Computed values

* rhombohedral ordered CdS0.75Se0.25 (space group R-3m): PBEsol heat of formation -0.5 eV per atom